DFT results

Within r²SCAN+rVV10, an unsupported (110) slab of rutile TiO$_{2}$ (space group P42/mnm) containing 6 cation layers (2×1 supercell, non-passivated, 2 Sm_Ti and 1 V_O in each 38 Å² cell, dopants placed in the interior (middle) layers) (remark: not checked against measurements) is found to have a mean Sm ECoN of 7.0, an avg. bond length (Sm) of 2.388 Å, an avg. Sm partial charge (Bader) of 2.17 e, a d$_{min}$(Sm–Sm) of 3.72 Å, a d$_{min}$(Sm–V_O) of 3.22 Å and an average change in host bond vectors far from the dopant sites of 0.04 Å.